Computed values

| compound | space group | case | method | remark | result |
|---|---|---|---|---|---|
| In4ScY3 | Im-3m | - | r2SCAN | - | D(E) averaged from about 0.2 eV below to about 0.2 eV above E_F 0.494 states/eV per atom |
| Hg3MgSTe3 | Amm2 | - | r2SCAN | - | volume 33 Å³/atom |
| Fe3N2 | R-3c | spins parallel | LDA | doubtful | volume 8 Å³/atom |
| Ag2LaY3 | P4/mmm | - | WC | - | D(E) averaged from about 0.2 eV below to about 0.2 eV above E_F 1.190 states/eV per atom |